crystal	space group	system	measured	theory	remark	result
Au1 Mo1 Nb2	No. 123	-	-	PET-OMAD-S (machine-learned potential)	-	cell volume per atom 16.8 Å³/atom
Ge1 Si1 Y2 Zr2	No. 99	-	-	r²SCAN	-	electron-phonon resistivity at 300 K 66.7 μΩ cm
Al1 Ge1 Si6	No. 146	using the SnGeSi6 cell parameters	-	r²SCAN	-	calculated E_gap 0.00 eV
zirconium diselenide	No. 11	using the ZrS2 cell parameters	-	r²SCAN	-	mean distance to the closest neighbouring atom 2.609 Å; average distance from the Se site to its first coordination shell 2.674 Å
Cd2 S3 Se1 Zn2	No. 38	-	-	r²SCAN	-	electron effective mass m* 0.16 m_e
Nb1 Pt3	No. 221	-0.5% equibiaxial strain in (001)	-	HSE06	-	lowest ω_opt(Γ) (< 0 if imaginary) 101.8 cm^-1
Li2RuIn	F-43m	-	-	HSE12	-	C44 50.97 GPa; Poisson's ratio from the Hill-averaged bulk and shear moduli 0.346
F8 Mg1 Nb2 O2	No. 12	-	-	SevenNet-l3i5+D3(BJ) (machine-learned potential)	-	cell volume per atom 16.1 Å³/atom
O6 Pt1 Sr1 Te1	No. 149	-3% equibiaxial strain in (0001)	-	vdW-DF3-opt1	-	E_strained − E_unstrained 21.27 meV/atom; average in-plane stress (σ_xx + σ_yy)/2 (tensile > 0) -7.952 GPa
RbMnSe2	I-4m2	-	-	HSE06	-	lowest ω_opt(Γ) (< 0 if imaginary) 66.78 cm^-1
Cl1 Fe1 O6 Rb1	No. 149	-	-	r²SCAN	-	maximum local spin moment 1.685 μ_B
Mg2CdHgTe4	P3m1	-2% biaxial strain in the (0001) plane	-	PBEsol	without LO-TO splitting	highest Γ-point phonon frequency 273 cm^-1
Al1 As2 Ga3 P1 Sb1	No. 1	-	-	SevenNet-0+D3(BJ) (machine-learned potential)	-	polycrystalline longitudinal sound velocity 4.543 km s⁻¹; transverse sound velocity v_t of the polycrystalline aggregate 2.274 km s⁻¹; Debye characteristic temperature from elastic data 265.9 K
Mg1 Ni1 Pt1 Zn1	No. 216	using the MgIrPtZn cell parameters	-	HSE06	-	calculated E_gap 0.00 eV
Fe3 Ni2	No. 71	-	Fe0.60Ni0.40 (alloy, Fm-3m): shear modulus = 72 GPa (paramagnetic-state modulus); Fe0.6Ni0.4 (alloy, Fm-3m): ordered moment = 2.44 μB (polycrystal, for Fe, 298 K, disordered, neutron scattering)	r²SCAN	doubtful: it relaxed to a cell whose proportions differ from the given one's by over 8%	density of states N(E) averaged over approximately E_F ± 0.2 eV 0.623 states/eV per atom; near-E_F spin polarization -57.79 %; Hill-averaged shear modulus G_H 62.62 GPa; VRH-averaged elastic modulus E 168.6 GPa; maximum local spin moment 3.044 μ_B; Poisson's ratio from the Hill-averaged bulk and shear moduli 0.346
ordered Mg0.5Zn0.5Se	No. 160	-2.4% equibiaxial strain in (0001)	-	r²SCAN	-	E_strained − E_unstrained 9.972 meV/atom; average in-plane stress (σ_xx + σ_yy)/2 (tensile > 0) -2.743 GPa
C1 N1 Ta1 W1	No. 31	-	-	optB88-vdW	-	calculated E_gap 0.00 eV
Mg3 Pb1 S1 Se2 Te1	No. 8	-	-	r²SCAN	-	calculated E_gap 2.20 eV
BaHOBr	P3m1	-	-	r2SCAN+D4	-	low-frequency dielectric constant 9.1
Ge1 S1 Sc4 Te6	No. 164	-	-	rVV10	-	cell volume per atom 28.6 Å³/atom
Al4 S2 Se1 Te1	No. 160	at 4 GPa	-	rVV10	-	lowest ω_opt(Γ) (< 0 if imaginary) 34.89 cm^-1
Al2 As1 In2 P1 Sb2	No. 25	-	-	r2SCAN+D4	-	directional harmonic mean hole mass ⟨1/m_h*⟩⁻¹ 0.154 m_e; E_mix (ref. In2Al2PAs3 and In2Al2PSb3, both Pmm2) 27.09 meV/atom
LaPtGa2Al	Imm2	-	-	BEEF-vdW	-	density of states N(E) averaged over approximately E_F ± 0.2 eV 0.492 states/eV per atom
In2GaSbAs2	Imm2	-	-	PBEsol	without LO-TO splitting	highest Γ-point phonon frequency 244 cm^-1